DFT results

SnGe3S2Te2 in Pm, Se substituting for S (5-fold site), 1 in 8; DD-r2SCANH+SOC; calculated widest gap near the Fermi level 0.649 eV; calculated gap between filled and empty levels 0.649 eV
In3Ga2As2Sb3 in R3m, N substituting for As (next to 4 In), 1 in 8; PBE0-1/3+SOC; calculated widest gap near the Fermi level 0.740 eV; calculated gap between filled and empty levels 0.740 eV
PbBi2SnO6 in R-3; HSE06; calculated widest gap near the Fermi level 2.648 eV; calculated gap between filled and empty levels 2.648 eV
Rb₃LaCl₆ in R-3, neutral vacancy on the Rb sublattice (site 2 of 2), supercell of 30 atoms; r²SCAN; calculated widest gap near the Fermi level 5.428 eV; calculated gap between filled and empty levels 0.000 eV
LiCaUF8 in I-4, O substituting for F (3-fold site), 6.25% O; SOGGA; calculated widest gap near the Fermi level 2.706 eV; calculated gap between filled and empty levels 0.048 eV
Ga₄Al₃As₇ in P1, Al-site Pb (site 2 of 2), 1 out of 6; r2SCAN+rVV10 (remark: doubtful: the moment doesn't fit the electron count, so bands are partly filled on this k-mesh); calculated widest gap near the Fermi level 0.755 eV; calculated gap between filled and empty levels 0.000 eV
K₆MnTe₄ in P6₃mc, Mn-site Ga, 1 out of 4; PBE0; calculated widest gap near the Fermi level 1.349 eV; net spin moment of the cell 16 μB; largest spin moment on one atom 4.614 μB
alpha-quartz germania in P3₁21; HSE06; calculated widest gap near the Fermi level 5.477 eV; calculated gap between filled and empty levels 5.477 eV [measured: band gap 6.6 eV (hexagonal, quartz type)]
Ca₂SCl₂ in R-3m, S-site Se, 1 out of 7; HSE06+D3(BJ); calculated widest gap near the Fermi level 4.775 eV; calculated gap between filled and empty levels 4.775 eV
SnGe₂Te₃ in Cm; DD-RSH-CAM; calculated widest gap near the Fermi level 0.456 eV; calculated gap between filled and empty levels 0.456 eV
Lu2ScAlO6 in R3, Hf substituting for Sc, 1 in 4; RS-DDH; calculated widest gap near the Fermi level 4.203 eV; calculated gap between filled and empty levels 2.189 eV; net spin moment of the cell 1 μB; largest spin moment on one atom 0.096 μB
In2Ga4P3As3 in P1; r2SCANh; calculated widest gap near the Fermi level 1.132 eV; calculated gap between filled and empty levels 1.132 eV